| crystal | symmetry | system | theory | result |
|---|---|---|---|---|
| tetragonal Ge3Hf4Mo | I4/mcm | - | PBEsol | density of states within about 0.4 eV of the Fermi level 0.542 states/eV per atom; shear modulus (Hill average) 74.36 GPa; Young's modulus (Hill average) 193.3 GPa; elastic constant C11 300.6 GPa; elastic constant C12 118.7 GPa; elastic constant C13 82.69 GPa |
| La2Zn2AlIn | Cm | - | BEEF-vdW | density of states within about 0.4 eV of the Fermi level 0.687 states/eV per atom; energy of mixing from LaZnAl and LaZnIn in the C2/m structure 8.871 meV/atom |
| In4AlAs3Sb2 | R3m | Bi substituting for Sb (next to 4 In), 1 in 8 | HSE06 | density of states within about 0.4 eV of the Fermi level 0.034 states/eV per atom |
| cubic CaCo4La | F-43m | neutral vacant Ca site, 24-atom cell | AM05 | density of states within about 0.4 eV of the Fermi level 1.338 states/eV per atom; spin polarisation near the Fermi level -66.48 %; net spin moment of the cell 18.22 μB; largest spin moment on one atom 1.521 μB |
| trigonal Li2N2U | P-3m1 | - | HSE06 | density of states within about 0.4 eV of the Fermi level 0.007 states/eV per atom; largest spin moment on one atom 1.613 μB |
| orthorhombic Cu2Ga3InTe8 | F222 | - | mBEEF | density of states within about 0.4 eV of the Fermi level 0.493 states/eV per atom |
| In2PSb | P-1 | - | OFR2 | density of states within about 0.4 eV of the Fermi level 0.316 states/eV per atom |
| monoclinic HfN4Se2Ti3 | Cm | - | r2SCAN | density of states within about 0.4 eV of the Fermi level 0.098 states/eV per atom; energy of mixing from Ti2N2Se and Hf2N2Se in the P-3m1 structure 18.66 meV/atom |